* InGaZnO4 in the amorphous phase, Ga atom (bonded to 4 O; 3.67 Å from the defect) at interstitial H (charge -1; as H on metal; nearest metals Zn at 1.7 Å, In at 1.9 Å, Zn at 2.7 Å, In at 2.9 Å and Ga at 3.3 Å): HSE06 on r2SCAN geometries (remark: such values missed their lab check; a learned potential made the glass; usually not the lowest form at this charge; includes a lasting rearrangement of the glass) ⁷¹Ga NMR quadrupolar coupling parameter C_Q 25.1 MHz
* amorphous Ga2O3, Ga atom (bonded to 4 O; 3.20 Å from the defect) at an O vacancy holding two H (charge 0; as two H on metals; the missing O was bonded to 3 Ga; nearest metals Ga at 1.8 Å, Ga at 1.8 Å, Ga at 2.5 Å, Ga at 3.1 Å and Ga at 3.5 Å): HSE06 on r2SCAN geometries (remark: such values missed their lab check; a learned potential made the glass) ⁷¹Ga NMR quadrupolar coupling parameter C_Q 25.1 MHz
* amorphous gallium zinc oxide with an atomic Ga:Zn ratio of 1:2, Ga atom (bonded to 4 O at 1.82 to 1.86 Å), no defects, quench #2: LAK on r2SCAN geometries (remark: such values missed their lab check; a learned potential made the glass) ⁷¹Ga NMR quadrupolar coupling parameter C_Q 7.6 MHz
* non-crystalline In–Ga–Zn oxide with [In]:[Ga]:[Zn] = 2:2:1, Ga atom (bonded to 5 O at 1.89 to 1.97 Å), no defects, quench #2: r2SCAN with semicore states (remark: such values missed their lab check; a learned potential made the glass) ⁷¹Ga NMR quadrupolar coupling parameter C_Q -16.1 MHz
* amorphous In-Ga oxide (In:Ga = 1:5), Ga atom (bonded to 5 O; 3.99 Å from the defect) at interstitial H (charge +1; as a hydroxyl; nearest metals Ga at 2.4 Å, Ga at 2.5 Å, In at 2.5 Å, Ga at 2.8 Å and Ga at 2.9 Å): LAK on r2SCAN geometries (remark: such values missed their lab check; a learned potential made the glass) ⁷¹Ga NMR quadrupolar coupling parameter C_Q -15.9 MHz